- α-titanium monoxide(010) slab (C2/m, monoclinic), 4.1 Å film: LDA density of states within about 0.2 eV of the Fermi energy 0.518 states/eV per atom
- AsGa3Sb2 (P3m1, trigonal): PBEsol (remark: doubtful) density of states within about 0.2 eV of the Fermi energy 0.037 states/eV per atom
- molybdenum monocarbide, (11-20) surface slab, about 7 Å thick, with P for the outermost C: PBE density of states within about 0.2 eV of the Fermi energy 0.582 states/eV per atom
- CoFeMn (Fmm2, orthorhombic): PW91 density of states within about 0.2 eV of the Fermi energy 1.539 states/eV per atom, mean Fermi speed 2.431 10⁵ m/s, spin polarisation in the vicinity of the Fermi level 8.29 %, max. atomic spin moment ms 2.200 μB
- In2PtSr(001) slab (Cmcm, orthorhombic), 16.0 Å film: PBE (remark: doubtful) density of states within about 0.2 eV of the Fermi energy 0.551 states/eV per atom
- ordered GaAs0.5Sb0.5 (P3m1, trigonal): r2SCAN density of states within about 0.2 eV of the Fermi energy 0.018 states/eV per atom
- anti-CdI2-type dititanium oxide: PBEsol density of states within about 0.2 eV of the Fermi energy 0.363 states/eV per atom
- S3SeSnV (P21/m, monoclinic), two-dimensional crystal, 1 layer: PBE+D3(BJ) density of states within about 0.2 eV of the Fermi energy 0.480 states/eV per atom, spin polarisation in the vicinity of the Fermi level 54.65 %, max. atomic spin moment ms 0.806 μB